DFT results

## Mg$_{3}$GaAlO$_{6}$ in R3m, rhombohedral
r²SCAN results
calculated bandgap: 3.8 eV